Calculated properties

DFT-r2SCAN gives Y4SSe5 in C2/m a volume of 28.3 Å³/atom.